First-principles data

## one Sb atom adsorbed on the bare (0001) surface of α-Al2O3
rev-vdW-DF2 results
remark: the same calculation in r2SCAN+rVV10 missed its lab check on barriers
E_a for hopping along the fast-diffusion direction: 0.499 eV

## a single Ti adatom on Cu(110) under 3% of biaxial compression
r²SCAN+rVV10 results
remark: not checked against measurements; the adatom is metastable, as it's lower once it enters or rearranges the surface
E_a for hopping along the fast-diffusion direction: 0.180 eV
ΔE_hop, second easiest direction: 1.423 eV
activation barrier for atomic exchange between the adatom and the surface layer: 0.190 eV

## lone H adatom on an octahedrally coordinated (1T) ZrS2 monolayer
HSE06//r²SCAN+rVV10 results
remark: the same calculation in r2SCAN+rVV10 missed its lab check on barriers; the program warned about an electronic state; may depend on the cell and k-mesh
E_a for hopping along the fast-diffusion direction: 0.695 eV

## a single Mn adatom on Al(100)
RPBE results
remark: the same calculation in r2SCAN+rVV10 missed its lab check on barriers
E_a for hopping along the fast-diffusion direction: 0.854 eV
activation barrier for atomic exchange between the adatom and the surface layer: 0.147 eV

## single F adatom on 1L-MoSe2
r²SCAN+rVV10 results
remark: this method missed its lab check on barriers; the program warned about an electronic state
E_a for hopping along the fast-diffusion direction: 0.363 eV

## lone Al adatom on 1.5% biaxially compressed Ir(111)
r²SCAN+rVV10 results
remark: not checked against measurements
E_a for hopping along the fast-diffusion direction: 0.218 eV

## lone Ir adatom on 1.5% biaxially compressed Pt(111)
PBEsol results
remark: not checked against measurements
E_a for hopping along the fast-diffusion direction: 0.283 eV

## one Ge adatom on a diamond(111) surface whose top C atoms each carry one H
PBEsol results
remark: the same calculation in r2SCAN+rVV10 missed its lab check on barriers
E_a for hopping along the fast-diffusion direction: 0.045 eV